Simulation summary

Compound & Space group & System & Method & Result \\
\hline
PdNb₂S₆ (palladium niobium sulfide) & C2/m & chlorine replacing sulfur (site 1 of 3), 5.56% Cl & r2SCAN+SOC & density of states within about 0.4 eV of the Fermi energy 0.173 states/eV per atom \\
intermetallic Mg₄Ag₃Sn & R3̄m & neutral tin vacancy, 32-atom cell, from the pure elements & r2SCAN meta-GGA & formation energy 0.57 eV \\
intermetallic HfCo₅ & F4̄3m & neutral cobalt-on-hafnium antisite defect, 24-atom cell & r2SCAN meta-GGA & density of states within about 0.4 eV of the Fermi energy 1.023 states/eV per atom; spin polarisation in the vicinity of the Fermi level -65.33 %; total spin magnetic moment of the cell 34.52 μ_B; maximum site-projected spin moment 1.984 μ_B \\
intermetallic Ag₁₀Au₂AlSn₃ & Pmm2 & close pair & HISS & density of states within about 0.4 eV of the Fermi energy 0.226 states/eV per atom \\